{"compound": "α-Al2O3", "space_group": "R-3c", "system": "F on O's site next to a vacancy of Al, charge 0, spin 1, about C1 symmetry, nucleus: Al with 6 O at 1.82 to 1.99 Å, 1.93 Å from the atom with the most spin", "method": "PBEsol on HSE06 geometries", "quadrupole coupling constant C_Q(²⁷Al) [MHz]": 3.33, "atomic spin population (Voronoi partitioning) [electrons]": -0.003}
{"compound": "amorphous SiO2 with 4.1 OH per nm²", "system": "C atom (in a molecule with no bond to the surface; bonded to 3 H and C; 0.5 Å below the adsorbate-free surface's top heavy atom) of intact adsorbed GaEt3, coverage 0.69 per nm²", "method": "HSE06 ΔSCF on r2SCAN+rVV10 geometries", "remark": "its lab check passed, but had no case like this; one small patch, and a learned potential made the glass; the surface is metastable, as it has a lower form", "C 1s core ionization energy (relative to the vacuum level of the surface with no adsorbate, calibrated using one experimental peak) [eV]": 289.89}
{"compound": "a-InGaZnO4 (low density, 5.53 g/cc)", "system": "O atom (bonded to 1 In and 3 Zn at 1.92 to 2.15 Å), defect-free, melt-quenched sample 7", "method": "r2SCAN with semicore states", "remark": "such values missed their lab check; a learned potential made the glass", "¹⁷O quadrupole coupling constant (C_Q) [MHz]": -1.97}
{"compound": "amorphous InGaZnO_x (In/Ga/Zn molar ratio 2/2/1)", "system": "O atom (bonded to 4 In; 2.82 Å from the defect) at interstitial H (charge -1; as H on metal; nearest metals Zn at 1.6 Å, In at 2.0 Å, In at 3.3 Å, Ga at 3.4 Å and In at 3.6 Å)", "method": "r2SCAN meta-GGA", "remark": "such values missed their lab check; a learned potential made the glass; usually not the lowest form at this charge; includes a lasting rearrangement of the glass", "¹⁷O quadrupole coupling constant (C_Q) [MHz]": 1.32, "EFG tensor asymmetry": 0.43}
{"compound": "the gas-phase reaction La(guan)3 → La(guan)2 + guan", "system": "guan: N,N'-diisopropyl-2-dimethylamidoguanidinato", "method": "PBE0-D3(BJ)", "length of the La-N bond to the dissociating ligand before dissociation [Å]": 2.519, "total bond order to the leaving ligand (Wiberg-Mayer analysis)": 0.91, "atoms-in-molecules (AIM) charge on the leaving ligand in the reactant [e]": -0.72, "vertical electronic dissociation energy (unrelaxed fragments) [kJ mol⁻¹]": 539}
{"compound": "Ge–O bond cleavage in Ge(OH)2F-OGe(OH)3 (a cluster model of GeO2) by H3PO4 in aqueous solution", "system": "with 3 extra explicit water molecules and 1 M etchant, via an associative route", "method": "ωB97M-V/SMD//B3LYP-D4", "remark": "this method missed its lab check", "ΔE‡_elec(gas) contribution to ΔG‡ (25 °C) [kJ mol⁻¹]": 71.7, "solvation part of ΔG_act (continuum model, T = 25 °C) [kJ mol⁻¹]": -24.0, "zero-point energy contribution to the Gibbs free energy of activation at 25 °C [kJ mol⁻¹]": -2.3, "thermal enthalpy correction to ΔG‡ (excluding ZPE) at 25 °C [kJ mol⁻¹]": -0.1, "entropic barrier −TΔS‡ at 25 °C [kJ mol⁻¹]": -1.0}
{"compound": "the aqueous cleavage of the Si-Sn bond of SiH2(OH)-SnH3 (a cluster model of SiGeSn) by HF2⁻", "system": "3 further explicit waters, etchant at 1 mol/L, direct path with no adduct", "method": "r2SCAN-D4/SMD//B3LYP-D4", "remark": "this method missed its lab check; the change with temperature is unreliable", "per-bond log10 TST rate (rate in s⁻¹) for 1 M etchant at T = 80 °C": 4.5}
{"compound": "ZnO (zinc(II) oxide)", "system": "Ce-on-Zn substitution", "method": "DD-RSH-CAM", "remark": "not checked against measurements", "no-phonon line energy for hole trapping by the defect in charge state +1 [eV]": 2.48, "d_FC (hole capture, initial charge state +1) [eV]": 1.15, "average phonon energy ⟨ħω⟩ for hole trapping at a defect of charge +1 [meV]": 70, "lower limit of the Huang-Rhys parameter for hole capture at q = +1": 16.4, "classical energy barrier for hole capture by multiphonon emission at charge +1 [eV]": 0.38, "photoluminescence peak energy for radiative recombination of a valence-band hole with the defect in charge state +1 [eV]": 1.33}